Calculations on the reaction SiHF2* → SiF2* + H* on Ir(100) with harmonic transition-state theory on RPBE//rev-vdW-DF2 (remark: the saddle is mainly another motion than the bond's breaking) yield a log10(k1/s⁻¹), forward step, T = 200 °C of 12.2, a log10(k1/s⁻¹), forward step, T = 300 °C of 12.2, a log10(k1/s⁻¹), forward step, T = 400 °C of 12.2 and a 300 °C reverse rate constant per site at unit coverages, log10(k/s⁻¹) of 1.9.
With harmonic transition-state theory on r2SCAN+rVV10//rev-vdW-DF2, we obtain for the reaction Si3H8* → SiH3SiH2SiH2* + H* on Ni/Si-terminated NiSi(111) precovered with 1.9 (Cp) per nm² (1.54 nm² cell) (remark: the same calculation in rev-vdW-DF2 missed its lab check on clean surfaces' barriers; getting through the layer probably has a higher barrier) a log10(k1/s⁻¹), forward step, T = 200 °C of 12.7, a log10(k1/s⁻¹), forward step, T = 300 °C of 12.5, a log10(k1/s⁻¹), forward step, T = 400 °C of 12.4, a 300 °C reverse rate constant per site at unit coverages, log10(k/s⁻¹) of 0.5 and a log10 of the reactive sticking coefficient at 300 °C, neglecting site blocking by the layer of -0.1.
Calculations on the reaction RuH2(PF3)4* → RuH(PF3)4* + H* on Ru(0001) precovered with 7.5 O per nm² (1.59 nm² cell) with harmonic transition-state theory on rev-vdW-DF2 (remark: this method missed its lab check on clean surfaces' barriers; an adsorbed state may be short-lived; it may split as it lands; may be too fast, as any rise to the separated fragments isn't counted) yield a log10(k1/s⁻¹), forward step, T = 200 °C of 7.0, a log10(k1/s⁻¹), forward step, T = 300 °C of 8.0 and a log10(k1/s⁻¹), forward step, T = 400 °C of 8.8.
With harmonic transition-state theory on rev-vdW-DF2, we obtain for the elementary step AlCl3* → AlCl2* + Cl* on the Al/Sc-terminated Al3Sc(111) surface precovered by 2.5 acac nm⁻² (2.03 nm² cell, acac: acetylacetonate) (remark: this method missed its lab check on clean surfaces' barriers; the layer rearranges into a higher form than its reference, and a lower one may exist; the barrier may be too high, as the path starts above the reactants' lowest state; may be too fast, as any rise to the separated fragments isn't counted) a log10(k1/s⁻¹), forward step, T = 200 °C of 6.0, a log10(k1/s⁻¹), forward step, T = 300 °C of 7.1 and a log10(k1/s⁻¹), forward step, T = 400 °C of 7.9.
Calculations on the surface reaction H2O* → OH* + H* over PtSi(011), Si-terminated, axes b < a < c, with a preadsorbed Si density of 15.8 per nm² (in-plane cell area 1.58 nm²) with harmonic transition-state theory on RPBE//rev-vdW-DF2 (remark: the surface itself rearranges; the search may have missed a lower arrangement of the layer; the reactant is unbound in this method, so this means little) yield a log10(k1/s⁻¹), forward step, T = 200 °C of 12.2, a log10(k1/s⁻¹), forward step, T = 300 °C of 12.2 and a log10(k1/s⁻¹), forward step, T = 400 °C of 12.3.
With harmonic transition-state theory on RPBE//rev-vdW-DF2, we obtain for the reaction Rh(CH3C(O)CHC(CH2)O)(acac)2* → Rh(acac)2* + CH3C(O)CHC(CH2)O* on Rh(100) (acac: acetylacetonate) (remark: close to its periodic image, so may depend on the cell's size; the barrier may be too low, as DFT didn't follow the whole path) a log10(k1/s⁻¹), forward step, T = 200 °C of 1.6, a log10(k1/s⁻¹), forward step, T = 300 °C of 3.6, a log10(k1/s⁻¹), forward step, T = 400 °C of 5.0 and a 300 °C reverse rate constant per site at unit coverages, log10(k/s⁻¹) of 2.8.
Calculations on the surface dissociation step CH2CN* + * → CHCN* + H* on Al/Ru-terminated RuAl(110) with harmonic transition-state theory on rev-vdW-DF2 (remark: this method missed its lab check on barriers) yield a log10(k1/s⁻¹), forward step, T = 200 °C of 5.5, a log10(k1/s⁻¹), forward step, T = 300 °C of 6.9, a log10(k1/s⁻¹), forward step, T = 400 °C of 7.8 and a 300 °C reverse rate constant per site at unit coverages, log10(k/s⁻¹) of 7.3.
Calculations on the reaction SiCl3CH3* → CH3* + SiCl3* on Co(0001) with harmonic transition-state theory on RPBE//rev-vdW-DF2 (remark: the path may rise further; only an estimate, as no saddle converged; further bonds break past the saddle; the reactant is unbound in this method, so this means little) yield a log10(k1/s⁻¹), forward step, T = 200 °C of -6.8, a log10(k1/s⁻¹), forward step, T = 300 °C of -3.6 and a log10(k1/s⁻¹), forward step, T = 400 °C of -1.4.
With harmonic transition-state theory on optB88-vdW//rev-vdW-DF2, we obtain for the surface reaction CH3C(CH3)O* + O* ⟶ CH3C(CH2)O* + OH* on the W(110) slab (remark: the same calculation in rev-vdW-DF2 missed its lab check on barriers) a base-10 logarithm of the per-site forward rate constant in s⁻¹ at 200 °C and unit coverages of -1.3, a base-10 logarithm of the per-site forward rate constant in s⁻¹ at 300 °C and unit coverages of 1.1, a base-10 logarithm of the per-site forward rate constant in s⁻¹ at 400 °C and unit coverages of 2.8 and a 300 °C reverse rate constant per site at unit coverages, log10(k/s⁻¹) of 7.1.
Calculations on the dissociation of adsorbed SiI3OCH(CH3)2 into adsorbed SiI2OCH(CH3)2 and I on Si/Ti-terminated C54 TiSi2(131) (a < b < c setting) with harmonic transition-state theory on optB88-vdW//rev-vdW-DF2 (remark: the same calculation in rev-vdW-DF2 missed its lab check on barriers; an adsorbate has partly split; it probably has a faster way to split) yield a log10(k1/s⁻¹), forward step, T = 200 °C of 12.2, a log10(k1/s⁻¹), forward step, T = 300 °C of 12.2 and a log10(k1/s⁻¹), forward step, T = 400 °C of 12.2.
Calculations on the reaction Co(acac)3* → Co(CH3C(O)CHC(CH2)O)(acac)2* + H* on Si-terminated CoSi2(111) precovered with 2.0 N(CH3)2 per nm² (1.49 nm² cell, acac: acetylacetonate) with harmonic transition-state theory on optB88-vdW//rev-vdW-DF2 (remark: the same calculation in rev-vdW-DF2 missed its lab check on clean surfaces' barriers; may be too fast, as any rise to the separated fragments isn't counted) yield a log10(k1/s⁻¹), forward step, T = 200 °C of -2.5, a log10(k1/s⁻¹), forward step, T = 300 °C of -0.2, a log10(k1/s⁻¹), forward step, T = 400 °C of 1.5 and a log10 of the reactive sticking coefficient at 300 °C, neglecting site blocking by the layer of -8.5.
Calculations on the reaction iPr-amd* → CH3CH(CH3)NC(CH3)NC(CH3)CH3* + H* on Al-terminated Ni2Al3(10-11) (iPr-amd: N,N'-diisopropylacetamidinate) with harmonic transition-state theory on rev-vdW-DF2 (remark: this method missed its lab check on barriers) yield a log10(k1/s⁻¹), forward step, T = 200 °C of 2.4, a log10(k1/s⁻¹), forward step, T = 300 °C of 4.0, a log10(k1/s⁻¹), forward step, T = 400 °C of 5.1 and a 300 °C reverse rate constant per site at unit coverages, log10(k/s⁻¹) of 1.8.
Calculations on the reaction Al(Me-amd)(C2H5)* → Al(C2H5)* + Me-amd* on Al/Cu-terminated η2-CuAl(001) (axes b < c < a) (Me-amd: N,N'-dimethylacetamidinate) with harmonic transition-state theory on optB88-vdW//rev-vdW-DF2 (remark: the same calculation in rev-vdW-DF2 missed its lab check on barriers) yield a log10(k1/s⁻¹), forward step, T = 200 °C of 2.3, a log10(k1/s⁻¹), forward step, T = 300 °C of 4.4, a log10(k1/s⁻¹), forward step, T = 400 °C of 5.8 and a 300 °C reverse rate constant per site at unit coverages, log10(k/s⁻¹) of 7.1.
With harmonic transition-state theory on r2SCAN+rVV10//rev-vdW-DF2, we obtain for the decomposition Al(CH3)2Cl2* → Al(CH3)Cl2* + CH3* on θ-CuAl2(101) with Al/Cu termination (remark: the same calculation in rev-vdW-DF2 missed its lab check on barriers; DFT didn't follow the whole path) a log10(k1/s⁻¹), forward step, T = 200 °C of 5.6, a log10(k1/s⁻¹), forward step, T = 300 °C of 6.7, a log10(k1/s⁻¹), forward step, T = 400 °C of 7.5 and a 300 °C reverse rate constant per site at unit coverages, log10(k/s⁻¹) of 1.9.
With harmonic transition-state theory on RPBE//rev-vdW-DF2, we obtain for Hf(NH3)Cl(ad) → Hf(HCl)(NH2)(ad) on HfN(100) (Hf/N-terminated) (remark: the path's real top is probably higher; probably too high; only an estimate, as no saddle converged; a reactant or product has no intact minimum) a log10(k1/s⁻¹), forward step, T = 200 °C of -4.1, a log10(k1/s⁻¹), forward step, T = 300 °C of -1.1 and a log10(k1/s⁻¹), forward step, T = 400 °C of 1.0.
With harmonic transition-state theory on r2SCAN+rVV10//rev-vdW-DF2, we obtain for the reaction Mo(PF3)2* → Mo(PF3)* + PF3* on Mo/N-terminated β-Mo2N(001) (remark: the same calculation in rev-vdW-DF2 missed its lab check on barriers; the barrier may be far too high, as the path may not begin at the reactant's lowest pose; no saddle, as the path falls straight to the products) a log10(k1/s⁻¹), forward step, T = 200 °C of 3.2, a log10(k1/s⁻¹), forward step, T = 300 °C of 4.9, a log10(k1/s⁻¹), forward step, T = 400 °C of 6.2 and a 300 °C reverse rate constant per site at unit coverages, log10(k/s⁻¹) of 8.2.
Calculations on the elementary step SiI3* → SiI2* + I* on Si-terminated MoSi2(10-11) (hexagonal phase) with harmonic transition-state theory on RPBE//rev-vdW-DF2 (remark: the surface itself rearranges; an adsorbate has partly split; further bonds break past the saddle) yield a log10(k1/s⁻¹), forward step, T = 200 °C of 12.1, a log10(k1/s⁻¹), forward step, T = 300 °C of 12.2 and a log10(k1/s⁻¹), forward step, T = 400 °C of 12.3.
With harmonic transition-state theory on optB88-vdW//rev-vdW-DF2, we obtain for the bond-breaking step MoF6* → MoF5* + F* on oxygen-precovered molybdenum (110), 10.7 O nm⁻² (in-plane cell area 1.12 nm²) (remark: the same calculation in rev-vdW-DF2 missed its lab check on clean surfaces' barriers; the layer rearranges into a higher form than its reference, and a lower one may exist; an adsorbed state may be short-lived; the layer has a lower arrangement that the search missed) a log10(k1/s⁻¹), forward step, T = 200 °C of 9.3, a log10(k1/s⁻¹), forward step, T = 300 °C of 9.9 and a log10(k1/s⁻¹), forward step, T = 400 °C of 10.3.
Calculations on the reaction CoH(PF3)4* → CoH(PF3)3* + PF3* on Co/Si-terminated CoSi(100) precovered with 6.4 Cl per nm² (in-plane cell area 1.56 nm²) with harmonic transition-state theory on rev-vdW-DF2 (remark: this method missed its lab check on clean surfaces' barriers; may be too fast, as any rise to the separated fragments isn't counted) yield a log10(k1/s⁻¹), forward step, T = 200 °C of -1.3, a log10(k1/s⁻¹), forward step, T = 300 °C of 1.1, a log10(k1/s⁻¹), forward step, T = 400 °C of 2.9 and a log10 of the reactive sticking coefficient at 300 °C, neglecting site blocking by the layer of -12.7.
Calculations on the reaction Al(CH3CH(CH2)CH3)(Cp)* → Al(Cp)* + CH3CH(CH2)CH3* on Al-terminated D023-ZrAl3(110) with harmonic transition-state theory on RPBE//rev-vdW-DF2 (remark: no saddle, as the path falls straight to the products) yield a log10(k1/s⁻¹), forward step, T = 200 °C of 12.6, a log10(k1/s⁻¹), forward step, T = 300 °C of 12.6, a log10(k1/s⁻¹), forward step, T = 400 °C of 12.6 and a 300 °C reverse rate constant per site at unit coverages, log10(k/s⁻¹) of 8.3.
Calculations on WCl5_ads + H_ads → WCl4_ads + HCl_ads on the Si-terminated tetragonal WSi2(112) surface pre-covered by 7.2 hydrogen atoms per square nanometre (in-plane cell area 1.24 nm²) with harmonic transition-state theory on RPBE//rev-vdW-DF2 (remark: the layer rearranges into a higher form than its reference, and a lower one may exist; the barrier may be too low, as DFT didn't follow the whole path; DFT didn't follow the whole path; may be too fast, as any rise to the separated fragments isn't counted) yield a base-10 logarithm of the per-site forward rate constant in s⁻¹ at 200 °C and unit coverages of -1.7, a base-10 logarithm of the per-site forward rate constant in s⁻¹ at 300 °C and unit coverages of 0.9 and a base-10 logarithm of the per-site forward rate constant in s⁻¹ at 400 °C and unit coverages of 2.7.
With harmonic transition-state theory on optB88-vdW//rev-vdW-DF2, we obtain for SiH* → H* + Si* on Pt(111) (remark: the same calculation in rev-vdW-DF2 missed its lab check on barriers) a log10(k1/s⁻¹), forward step, T = 200 °C of 5.0, a log10(k1/s⁻¹), forward step, T = 300 °C of 6.5, a log10(k1/s⁻¹), forward step, T = 400 °C of 7.5 and a 300 °C reverse rate constant per site at unit coverages, log10(k/s⁻¹) of 6.1.
With harmonic transition-state theory on rev-vdW-DF2, we obtain for the reaction SiH3N(CH3)2* → N(CH3)2* + SiH3* on Ni-terminated δ-Ni2Si(100) (axes b < a < c) precovered with 2.9 PF3 per nm² (in-plane cell area 1.05 nm²) (remark: this method missed its lab check on clean surfaces' barriers; the layer rearranges into a higher form than its reference, and a lower one may exist; an adsorbed state may be short-lived; it may split as it lands; may be too fast, as any rise to the separated fragments isn't counted) a log10(k1/s⁻¹), forward step, T = 200 °C of 4.5, a log10(k1/s⁻¹), forward step, T = 300 °C of 6.0 and a log10(k1/s⁻¹), forward step, T = 400 °C of 7.0.
Calculations on the reaction SiF2CH3* → SiFCH3* + F* on Si-terminated Mo5Si3(110) with harmonic transition-state theory on r2SCAN+rVV10//rev-vdW-DF2 (remark: the same calculation in rev-vdW-DF2 missed its lab check on barriers) yield a log10(k1/s⁻¹), forward step, T = 200 °C of 7.0, a log10(k1/s⁻¹), forward step, T = 300 °C of 8.0, a log10(k1/s⁻¹), forward step, T = 400 °C of 8.7 and a 300 °C reverse rate constant per site at unit coverages, log10(k/s⁻¹) of 9.0.
With harmonic transition-state theory on RPBE//rev-vdW-DF2, we obtain for Al(C2H5)3* → Al(C2H5)2* + C2H5* on Al3Ti(110) with Al termination and a C2H5 precoverage of 5.0 per nm² (in-plane cell area 1.4 nm²) (remark: it may split as it lands; the layer rearranges into a higher form than its reference, and a lower one may exist; may be too fast, as any rise to the separated fragments isn't counted; further bonds break past the saddle; the reactant is unbound in this method, so this means little) a log10(k1/s⁻¹), forward step, T = 200 °C of -27.8, a log10(k1/s⁻¹), forward step, T = 300 °C of -21.5 and a log10(k1/s⁻¹), forward step, T = 400 °C of -17.0.
Calculations on H atom transfer from adsorbed CH3CH(CH3)NH to the Al-terminated NiAl(100) surface, leaving CH3CH(CH3)N* with harmonic transition-state theory on RPBE//rev-vdW-DF2 yield a log10(k1/s⁻¹), forward step, T = 200 °C of 1.8, a log10(k1/s⁻¹), forward step, T = 300 °C of 3.9, a log10(k1/s⁻¹), forward step, T = 400 °C of 5.3 and a 300 °C reverse rate constant per site at unit coverages, log10(k/s⁻¹) of 5.0.
With harmonic transition-state theory on optB88-vdW//rev-vdW-DF2, we obtain for the splitting of SiBrN(CH3)2* into N(CH3)2* and SiBr* on the silicon-terminated (021) face of ZrSi2 (c the shortest axis, b the longest) (remark: the same calculation in rev-vdW-DF2 missed its lab check on barriers) a log10(k1/s⁻¹), forward step, T = 200 °C of 7.4, a log10(k1/s⁻¹), forward step, T = 300 °C of 8.2, a log10(k1/s⁻¹), forward step, T = 400 °C of 8.7 and a 300 °C reverse rate constant per site at unit coverages, log10(k/s⁻¹) of 3.5.
Calculations on TaBr5* → TaBr4* + Br* on Si-terminated TaSi2(10-12) with 6.5 Br nm⁻² preadsorbed (in-plane cell area 1.53 nm²) with harmonic transition-state theory on RPBE//rev-vdW-DF2 (remark: only an estimate, as no saddle converged; may be too fast, as any rise to the separated fragments isn't counted; the reactant is unbound in this method, so this means little) yield a log10(k1/s⁻¹), forward step, T = 200 °C of -4.2, a log10(k1/s⁻¹), forward step, T = 300 °C of -1.3 and a log10(k1/s⁻¹), forward step, T = 400 °C of 0.8.
Calculations on the reaction SiF4* → SiF3* + F* on Si-terminated HfSi(210) (axes b < c < a) with harmonic transition-state theory on rev-vdW-DF2 (remark: this method missed its lab check on barriers; DFT didn't follow the whole path) yield a log10(k1/s⁻¹), forward step, T = 200 °C of 10.5, a log10(k1/s⁻¹), forward step, T = 300 °C of 10.8, a log10(k1/s⁻¹), forward step, T = 400 °C of 10.9, a 300 °C reverse rate constant per site at unit coverages, log10(k/s⁻¹) of 2.0 and a reactive sticking coefficient at 300 °C (log10) of -1.5.
With harmonic transition-state theory on RPBE//rev-vdW-DF2, we obtain for Si2Cl6* dissociation to SiCl2SiCl3* + Cl* over Si-precovered, Si-terminated NiSi2(111) (15.6 adatoms/nm²) (in-plane cell area 1.15 nm²) (remark: may be too fast, as any rise to the separated fragments isn't counted; the reactant is unbound in this method, so this means little) a log10(k1/s⁻¹), forward step, T = 200 °C of 1.0, a log10(k1/s⁻¹), forward step, T = 300 °C of 3.0 and a log10(k1/s⁻¹), forward step, T = 400 °C of 4.4.